Computed values

DFT (r2SCAN) run on Er₂Al₃N₅ (space group #166) finished: atomic volume = 10.3 Å³/atom
DFT (r2SCAN) run on Ca2RuTcO6 (space group P21/c), (001) surface finished: work function Φ = 4.40 eV
PET-MAD, harmonic, on a structure that the potential relaxed and DFT didn't run on Au₂SnO₄ (space group #38) finished: lowest Γ-point optical phonon frequency from a machine-learned potential (negative if imaginary) = 39 cm-1, highest zone-centre mode wavenumber from an ML force field neglecting LO/TO splitting = 736 cm-1, minimum phonon frequency over cell-doubling q-points with a machine-learned interatomic potential (negative values denote imaginary frequencies) = 16 cm-1, imaginary soft-mode frequency from an ML potential (most negative value, 0 if none) = 0 cm-1, highest phonon wavenumber calculated with a machine-learning force field = 737 cm-1, average vibrational frequency calculated with a machine-learned force field = 332 cm-1
DFT (r2SCAN) run on Sr₃YFeN₄ (space group #11) finished: formation energy from the elements = -0.94 eV per atom